AuS (C2/m, #12) by r2SCAN+rVV10 (remark: without LO-TO splitting) -> highest zone-center phonon frequency 355 cm-1
trirutile Bi2MgO6 by r2SCAN (remark: without LO-TO splitting) -> highest zone-center phonon frequency 674 cm-1
BaTm2O4 (Pnma, #62) by r2SCAN (remark: without LO-TO splitting) -> highest zone-center phonon frequency 586 cm-1
Sr3Ga2N4 (Pnna, #52) by r2SCAN (remark: without LO-TO splitting) -> highest zone-center phonon frequency 640 cm-1
PF5 (I4/m, #87) by r2SCAN+rVV10 (remark: has imaginary modes; without LO-TO splitting) -> highest zone-center phonon frequency 959 cm-1
BaWTeO5F2 (P21/c, #14) by r2SCAN (remark: without LO-TO splitting) -> highest zone-center phonon frequency 933 cm-1
Sb2(SO4)3 (R-3, #148) by r2SCAN (remark: without LO-TO splitting) -> highest zone-center phonon frequency 1265 cm-1
NaHg2O2I (P6222, #180) by r2SCAN (remark: without LO-TO splitting) -> highest zone-center phonon frequency 594 cm-1